First-principles data

1. CaF2 [Fm-3m, No. 225], complex formed by a substitutional oxygen impurity at the fluorine site and a native fluorine interstitial, in its lowest form at each charge: HSE06 hybrid DFT (remark: the spin is unsure; not checked against measurements) transition level above valence band (0/-1) 3.87 eV, pressure coefficient of the transition level's height above the valence band (0/-1) 11 meV/GPa, pressure coefficient of the transition level's depth below the conduction band (0/-1) 65 meV/GPa
2. ordered Ga0.75Al0.25P [P-43m, No. 215], substitutional lead impurity at the aluminum site, an ordered alloy: HSE06 hybrid DFT (remark: spin-orbit coupling matters here, and is left out; a charge may not be stable; this method missed its lab check) transition level above valence band (0/-1) 2.21 eV, transition level below conduction band (0/-1) 0.07 eV